Calculations on the CaBe2Ge2-type SrPd2Sb2(111) surface with DFT (r2SCAN) yield an E_surf of 0.74 J/m^2.

With DFT (r2SCAN), we obtain for BiMg2FeO6 (R3) an E_form of -1.93 eV per atom.

With the RPA on formation and cohesion (on r2SCAN's orbitals), we obtain for HfFe6Ga6 (Immm) an E_coh (RPA) of 3.98 eV per atom and a compound formation energy from RPA total energies of -0.286 eV per atom.

With a photovoltaic cell's simulation (drift-diffusion, with HSE06's gap and AMSET on r2SCAN's bands), we obtain for Ba2AgInP2F2 (P-4m2) (light: 1069, lifetime: 1, gap: HSE06, bands: semilocal) a PCE under a 1069 nm laser of 13.1 %, a Voc (1069 nm laser) of 0.50 V, a short-circuit responsivity under a 1069 nm laser of 438 mA/W and a FF (laser, λ = 1069 nm) of 60 %.

Calculations on LaSbS3 (Pna21) with hybrid DFT (HSE06) yield a calculated energy band gap of 0.71 eV.

Calculations on Hf2Ni3Ga5 (Cmc21) with PBEsol+DMFT at 600 K with a fixed double counting, paramagnetic yield an Eg (DMFT, paramagnetic) of 0.0 eV, a DMFT mass enhancement of 1.09, a coefficient of the T-linear electronic heat capacity per formula unit in DMFT of 9.0 mJ/(mol K²), a largest single-axis instantaneous local moment from dynamical mean-field theory of 1.02 μ_B and a largest long-lived local moment of the paramagnet along a single axis from dynamical mean-field theory of 0.03 μ_B.

Calculations on Ba3V2O7 (I4/mmm) with spin-polarised G0W0@HSE06 yield a height of the lowest empty d state above the conduction band bottom from one-shot GW on top of HSE06 of 0.00 eV.

Calculations on the MnAl3(001) surface (P42/mnm) with DFT (r2SCAN) yield an E_surf of 1.58 J/m^2.

Calculations on BaSr2MgO4 (Cmmm) with hybrid DFT (HSE06) yield a calculated smallest valence-to-conduction band separation at the same k-point of 4.02 eV.

With r2SCAN+U, we obtain for FeZrSbO6 (P42nm) a density of 5.74 g cm⁻³ and an E_hull (compound itself excluded from the hull) of 38 meV per atom.

With DFT (r2SCAN), we obtain for Rb6MgBr8 (Fm-3m) a shear modulus of 7 GPa and an E of 19 GPa.

Calculations on NiB2O4 (C2/c) with DFT (r2SCAN) yield an E_form of -2.17 eV per atom.

Calculations on ZrMnSi2 (Immm) with DFT (r2SCAN) yield an E_form of -0.65 eV per atom.

Calculations on Mn3ZnC (Pm-3m) with DFT (r2SCAN) yield an E_form of -0.12 eV per atom.

Calculations on TmCoBr (P-3m1) with r2SCAN+rVV10 (remark: 4f moments left out) yield an isolated-layer net areal moment density m/A of 17.2 μB per nm².

Calculations on the Ta4Fe4Si7(310) surface (I4/mmm) with DFT (r2SCAN) yield an E_surf of 2.40 J/m^2.